First-principles data

Compound; Space group; System; observed; Functional; Remark; Result
InFeZr2; P4/mmm, No. 123; -; -; PET-OMat-S (machine-learned potential); -; lowest optical phonon at the zone centre (negative if imaginary) 91.46 cm⁻¹
Lu2NS; P63/mmc, No. 194; -; -; DFT (PBEsol); -; bulk modulus 141 GPa
CdGe2ZnO4; Pm, No. 6; -; -; DFT (LDA); doubtful: it relaxed to a cell whose proportions differ from the given one's by over 8%; formation energy -1.35 eV/atom
PbTiO3 (lead titanate); P21/m, No. 11; -; -; hybrid DFT (HSE06); -; calculated band gap 4.19 eV
GaAlN2; P-4m2; +1.6% biaxial strain in the (001) plane, other dimensions held; -; DFT (r2SCAN); -; "mean distance to the nearest neighbour 1.933 Å; shortest distance from Ga to its first shell of neighbours 1.964 Å; longest distance from Ga to its first shell of neighbours 1.970 Å"
YCsSTe; R3m, No. 160; -; -; HISS; -; lowest optical phonon at the zone centre (negative if imaginary) 55.77 cm⁻¹
Rh7Ta; Fm-3m, No. 225; -; -; PET-MAD-S 1.6 (machine-learned potential); without LO-TO splitting; highest zone-center phonon 244 cm-1
Au2TiCaGe; I-4m2, No. 119; -; -; PET-OMat-S (machine-learned potential); -; lowest optical phonon at the zone centre (negative if imaginary) 62.82 cm⁻¹
CdS (cadmium sulfide); P3221, No. 154; lattice parameters set to HgS values; unstrained CdS (P63mc): band gap = 2.4 eV (295 K); HSE06+D3(BJ); -; calculated smallest direct gap 1.750 eV
CdCa2Si; Fm-3m, No. 225; -; -; vdW-DF-cx; -; "density of states within about 0.2 eV of the Fermi level 0.311 states/eV per atom; mean Fermi velocity 4.516 10⁵ m/s"
HgCdSr4As4; Cm, No. 8; -0.5% isotropic strain within the (001) plane; -; hybrid DFT (HSE06); -; "longest distance from Cd to its first shell of neighbours 2.863 Å; strain normal to the (001) plane 0.498 %"
BaLaS2F; P4/nmm; -0.5% biaxial strain in the (100) plane; -; DFT (PBEsol); -; "energy relative to the unstrained cell 0.374 meV/atom; mean in-plane stress, positive in tension -0.478 GPa"
BeSrSbH; P3m1, No. 156; -; -; DFT (PBEsol); -; volume 18.4 Å³/atom
GaAuBe2Se4; I-42m, No. 121; -; -; hybrid DFT (HSE06); -; calculated smallest direct gap 2.123 eV
cristobalite-type germanium dioxide; P41212, No. 92; -; GeO2 (quartz, P3121): refractive index = 1.735; HSE06+BSE; -; "binding energy of the lowest direct exciton 0.905 eV; refractive index at 589 nm with excitons 1.787"
AgWTaTi; P4mm, No. 99; -; -; DFT (PBEsol); -; "resistivity times mean free path, ρλ (mean over directions) 9.197 10⁻¹⁶ Ω m²; resistivity times mean free path, ρλ (in the basal plane) 9.807 10⁻¹⁶ Ω m²; resistivity times mean free path, ρλ (along c) 8.180 10⁻¹⁶ Ω m²; Poisson's ratio (Hill average) 0.368; longitudinal speed of sound in a polycrystal 4.342 km/s; transverse speed of sound in a polycrystal 1.984 km/s"